Crystal; Space group; Case; Theory; Result
Au3In; Pmmn; -1.5% biaxial strain in the (001) plane; r2SCAN; "longest distance from In to its first shell of neighbours 3.057 Å; strain normal to the (001) plane 2.125 %"
Cu2 In1; #63; -; r2SCAN; longest distance from In to its first shell of neighbours 3.427 Å
ordered RuAl0.75In2.25; #1; biaxially strained by +2.4% in the (001) plane; r2SCAN; "longest distance from In to its first shell of neighbours 3.369 Å; strain normal to the (001) plane -1.808 %"
In1 N4 Sc1 Y2; #65; uniaxially strained by -1% along [010]; r2SCAN; "longest distance from In to its first shell of neighbours 2.446 Å; mean transverse strain 0.274 %"
In1 Pt2 Zn1; #25; biaxially strained by +1% in the (010) plane; r2SCAN; "longest distance from In to its first shell of neighbours 3.062 Å; strain normal to the (010) plane -1.049 %"
Br3 Cl2 In2 Tl3; #8; biaxially strained by +2.4% in the (001) plane; HSE06; "longest distance from In to its first shell of neighbours 3.408 Å; strain normal to the (001) plane -2.521 %"
As1 Ga1 In4 Sb4; #44; 1.5 GPa; r2SCAN; "longest distance from In to its first shell of neighbours 2.793 Å; change in volume -2.941 %"
ScInW2N6; Pm; -3% biaxial strain in the (100) plane; HSE06; "longest distance from In to its first shell of neighbours 2.467 Å; strain normal to the (100) plane 3.609 %"